Computed values

According to r2SCAN+rVV10, a (210)-oriented surface of Zr3NbFe8 intermetallic (P-4m2) has a surface energy of 2.82 J/m2. At the r2SCAN+rVV10 level, a (211)-oriented surface of Rb2SCl4 (I4/mmm) shows a surface energy of 0.23 J/m2. At the r2SCAN+U level, a (111)-oriented surface of quadruple perovskite SmCu3Fe4O12 (remark: may be polar) shows a surface energy of 1.50 J/m2. At the r2SCAN level, the (10-12) surface of Sc2Pd3PtGa2 (P3m1) shows a surface energy of 1.43 J/m2.